Computed values

Calculations on MgCo2Al3 (P4/mmm) with r²SCAN yield a B0 of 107 GPa.

Calculations on NaTl2NpBr6 (P21/c) with r2SCAN+U yield a V/N of 34.5 A^3/atom.

Calculations on Ni3RuSi4 (Pm) with r²SCAN yield an elastic tensor component C11 of 360 GPa, an elastic tensor component C12 of 155 GPa, an elastic tensor component C13 of 134 GPa, an elastic tensor component C22 of 236 GPa, an elastic tensor component C23 of 140 GPa and an elastic tensor component C33 of 335 GPa.

Calculations on HgPuH2Cl8 (P-1) with r2SCAN+rVV10 yield a spin splitting between the valence band edges of 0.30 eV and an opposite-spin conduction band edge above the CBM of 1.05 eV.